DFT results

Compound  Symmetry  Method  Remark  Energy difference ΔE with respect to the C2 arrangement having 33% dissimilar-atom pairs [meV atom⁻¹]
TeSe5  P1  LDA  doubtful: it includes the strain energy of another functional's geometry  -7.765